Calculated properties

We ran ωB97X-D3(BJ) on the protolytic elimination of HCl from Sn(OH)Cl3 + H2O to form Sn(OH)2Cl2 in the gas phase and found that its length of the newly formed Sn–O bond in the first product is 1.93 Å, its Mayer bond order between the newly bonded Sn and O atoms in the first product is 1.03, its first product's Hirshfeld charge on tin is 0.70 e, its length of the newly formed H–Cl bond in the second product is 1.28 Å and its MBO(H–Cl) for the new bond in the second product is 0.99. When the first transition state in the aqueous cleavage of the Sn-O bond of SnF3-OSi(OH)3 (a cluster model of a silicate of Sn) by HF (3 further explicit waters, etchant at 1 mol/L, a path on which the metal first binds the new group; at this point: Sn-F forms) is calculated with B3LYP-D4/C-PCM, the Sn–O distance to the leaving group is 1.999 Å, the unsigned wavenumber of the imaginary mode is 107 cm⁻¹, the Sn-F distance (forming bond) is 2.586 Å and the ∠(forming bond, bond to LG) is 84 °.